{"compound": "CsCl3", "space_group": "R-3m, #166", "method": "PET-OMat-S (machine-learned potential)", "remark": "without LO-TO splitting", "highest phonon wavenumber at q = 0 (without LO–TO splitting) [1/cm]": 256}
{"compound": "SnCdAsSb", "space_group": "Cc, #9", "method": "GGA-PBEsol", "remark": "without LO-TO splitting", "highest phonon wavenumber at q = 0 (without LO–TO splitting) [1/cm]": 214}